a shorted capacitor of tetragonal (P4mm) BaTiO3 (001) between Pd(001) electrodes, 17 cation planes thick, ending in TiO2, fcc Pd strained to fit the film, abrupt single-domain model
functional: PBEsol in Quantum ESPRESSO on r2SCAN+rVV10 geometries
remark: the same calculation in HSE06 missed its lab check; carriers spilled into the film in r2SCAN+rVV10, so barriers and fields reflect a pinned band edge, not the interface
electron barrier (interface that the polarization points away from): 0.31 eV
electron barrier (interface that the polarization points toward): -0.27 eV
hole barrier (interface that the polarization points away from): 1.50 eV
hole barrier (interface that the polarization points toward): 2.08 eV

shorted FeCAP made of (001)-oriented Pca21 ZrO2 and W(110) electrodes, 8 cation planes thick, bcc W strained to fit the film, abrupt single-domain model, polarization counted from cubic fluorite, with 1 O added for each outermost cation at its top interface, polarized away from the top interface
functional: PBEsol with a finer k-mesh on r2SCAN+rVV10 geometries
remark: the same calculation in HSE06 missed its lab check
electron barrier (interface that the polarization points away from): 1.59 eV
electron barrier (interface that the polarization points toward): 1.68 eV
hole barrier (interface that the polarization points away from): 2.25 eV
hole barrier (interface that the polarization points toward): 2.17 eV

a shorted capacitor of polar (Pca21) Hf0.5Zr0.5O2 (001) between N-ended TiN(111) electrodes, 10 cation planes thick, ordered alloy, rock-salt TiN strained to fit the film, abrupt single-domain model, polarization counted from cubic fluorite
functional: PBEsol with a finer k-mesh on r2SCAN+rVV10 geometries
remark: the same calculation in HSE06 missed its lab check; an electrode reconstructed
electron barrier (interface that the polarization points away from): 2.32 eV
electron barrier (interface that the polarization points toward): 3.86 eV
hole barrier (interface that the polarization points away from): 1.74 eV
hole barrier (interface that the polarization points toward): 0.20 eV

a shorted capacitor of wurtzite Al0.86B0.14N (0001) between Ir(111) electrodes, 8 cation planes thick, ordered alloy with zigzag chains of the rarer cation, fcc Ir strained to fit the film, abrupt single-domain model
functional: PBEsol on r2SCAN+rVV10 geometries
remark: the same calculation in HSE06 missed its lab check
electron barrier (interface that the polarization points away from): 3.04 eV
electron barrier (interface that the polarization points toward): 2.44 eV
hole barrier (interface that the polarization points away from): 1.33 eV
hole barrier (interface that the polarization points toward): 1.94 eV

shorted metal-ferroelectric-metal structure of Pca2_1 Hf0.5Zr0.5O2(001) with Mo-terminated MoN(0001) as top and bottom electrodes, single-domain ordered-alloy film of 8 cation layers, abrupt interfaces, NiAs-type MoN coherently strained to the film, cubic fluorite as the polarization reference
functional: self-consistent HSE06 on r2SCAN+rVV10 geometries
remark: the same calculation in HSE06 missed its lab check; the electrode is strained by up to 8.1%; a hybrid is unreliable in the metal
electron barrier (interface that the polarization points away from): 1.67 eV
electron barrier (interface that the polarization points toward): 2.68 eV
hole barrier (interface that the polarization points away from): 4.10 eV
hole barrier (interface that the polarization points toward): 3.09 eV

shorted FeCAP made of (001)-oriented Pca21 Hf0.5Zr0.5O2 and Ag(111) electrodes, thickness = 8 cation planes, ordered alloy configuration, misfit strain applied to the fcc Ag electrodes, abrupt interfaces and a single domain assumed, polarization w.r.t. nonpolar cubic fluorite
functional: RPBE on r2SCAN+rVV10 geometries
remark: the same calculation in HSE06 missed its lab check
electron barrier (interface that the polarization points toward): 2.07 eV
hole barrier (interface that the polarization points toward): 2.09 eV

short-circuited capacitor of tetragonal P4mm BaTiO3 (001) between a SrO-terminated SrRuO3(001) bottom electrode and a SrO-terminated SrVO3(001) top electrode, 17 cation planes thick, ending in TiO2, cubic perovskite SrRuO3 and cubic perovskite SrVO3 strained to fit the film, abrupt single-domain model, polarized away from the top interface, reached by spontaneous reversal from the opposite polarity
functional: LDA on r2SCAN+rVV10 geometries
remark: the same calculation in HSE06 missed its lab check; sensitive to spin; a band edge is near the Fermi level in r2SCAN+rVV10, so carriers may spill into the film
electron barrier (interface that the polarization points away from): 0.36 eV
electron barrier (interface that the polarization points toward): -0.02 eV
hole barrier (interface that the polarization points away from): 1.41 eV
hole barrier (interface that the polarization points toward): 1.79 eV

short-circuited Rh(111)/Hf0.5Zr0.5O2(111)/Rh(111) capacitor with the film in the ferroelectric Pca2_1 phase, 6 cation planes thick, ordered alloy, fcc Rh strained to fit the film, abrupt single-domain model, polarization counted from cubic fluorite, with 1/2 O added for each outermost cation at its top interface, polarized away from the top interface
functional: HSE06 band edges on the r2SCAN+rVV10 line-up
remark: this method missed its lab check
electron barrier (interface that the polarization points away from): 3.08 eV
electron barrier (interface that the polarization points toward): 2.65 eV
hole barrier (interface that the polarization points away from): 2.65 eV
hole barrier (interface that the polarization points toward): 3.08 eV